First-principles data

LiNbO3-type LiTaO₃, +1.6% biaxial strain parallel to (10-10) by evGW0@r²SCAN => computed VBM–CBM gap 5.81 eV [experimental value: unstrained LiTaO3 (R3c): band gap = 4.7 eV]
ZrMo3C2N2 (Pmmm) by DFT-r2SCAN => heat of formation -0.42 eV atom⁻¹
MgNbIrZn (F-43m) by DFT-HSE06 => elastic stiffness coefficient c44 102.9 GPa, Poisson's ratio (Hill) 0.331, longitudinal wave velocity of the polycrystalline aggregate 5.065 km s⁻¹, transverse elastic wave velocity in the polycrystal 2.543 km s⁻¹, Debye temperature from elastic constants 340.4 K
Ta₃NbAsBi₃ (Cm) by PET-OMAD-S (machine-learned potential) => lowest optical phonon frequency at Γ (imaginary shown as negative) 63.92 1/cm
RhNi4Al5 (P4/mmm) by DFT-r2SCAN => heat of formation -0.77 eV atom⁻¹
Bi₄O₂S₂TeSe (Cm) by HSE06+D3(BJ) (remark: without LO-TO splitting) => highest phonon wavenumber at q = 0 (without LO–TO splitting) 542 1/cm
Ca₂LaS₃ (P-3m1) by DFT-r2SCAN => heat of formation -2.43 eV atom⁻¹
Ba₃SiS₄O (R3m) by DFT-HSE06 => lowest optical phonon frequency at Γ (imaginary shown as negative) 35.92 1/cm
TiWCu₂Ge₄ (P4mm) by DFT-PBEsol => elastic stiffness coefficient c33 227.2 GPa, elastic stiffness coefficient c44 90.06 GPa, Poisson's ratio (Hill) 0.285, longitudinal wave velocity of the polycrystalline aggregate 5.215 km s⁻¹, transverse elastic wave velocity in the polycrystal 2.862 km s⁻¹, Debye temperature from elastic constants 390.7 K
baddeleyite-type TiO₂, +3% biaxial strain parallel to (001) by DFT-HSE06 (remark: doubtful: it relaxed to a cell whose proportions differ from the given one's by over 8%; without LO-TO splitting) => highest phonon wavenumber at q = 0 (without LO–TO splitting) 842 1/cm [experimental value: unstrained TiO2 (rutile, P42/mnm): highest zone-centre phonon = 826 cm⁻¹ (B2g, highest Raman-active mode)]
Ba₂Sr₂Mg₄SiGe₃ (I4mm) by DFT-HSE06 => average volume per atom 27.5 Å³/atom
LiF₂H (P6₃/mmc) by DFT-PBEsol => lowest optical phonon frequency at Γ (imaginary shown as negative) 48.08 1/cm, ε_∞ (isotropic average) 1.941, n_∞ (orientational average) 1.393, birefringence (n_e − n_o) 0.100 [experimental value: LiF2H (R-3m): refractive index = 1.408 (at 589 nm, greatest principal value)]